DFT results

Crystal & Case & Theory & Remark & Mean F-Hf ICOHP (added F bonded to 1 Hf) [eV] & Mean F-Hf bond order ICOBI (added F bonded to 1 Hf) \\
\hline
surface-hydroxylated m-HfO$_{2}$(001) having 7.6 bridging hydroxyls (OH) per nm² and then taking up 0.9 HF/nm² & 1.05 nm² slab cell & r²SCAN+rVV10 & from a provisional projection & -5.74 & 0.64 \\